{"formula": "Ti2Te", "sg": "I4/mmm", "case": "neutral H interstitial, 27-atom cell", "xc": "HSE06", "mean density of states in a window of roughly ±0.4 eV centred on EF [states/eV per atom]": 0.548}
{"formula": "tetragonal MgRh4Zn2In", "sg": "P4/mmm", "xc": "rev-vdW-DF2", "mean density of states in a window of roughly ±0.4 eV centred on EF [states/eV per atom]": 0.584}
{"formula": "monoclinic Pd2Ni", "sg": "C2/m", "case": "substitutional Co impurity at the Pd site (12-fold site), on 1 of 24 sublattice sites", "xc": "PBEsol", "mean density of states in a window of roughly ±0.4 eV centred on EF [states/eV per atom]": 1.511, "spin polarisation of the electronic states near the Fermi level [%]": -50.49, "net spin magnetisation per cell [μ_B]": 18.49, "largest local spin magnetic moment μ_spin [μ_B]": 2.133}
{"formula": "tetragonal CeNi2Ge2", "sg": "I4/mmm", "xc": "SCAN+rVV10", "mean density of states in a window of roughly ±0.4 eV centred on EF [states/eV per atom]": 1.222, "spin polarisation of the electronic states near the Fermi level [%]": 40.00, "largest local spin magnetic moment μ_spin [μ_B]": 0.623}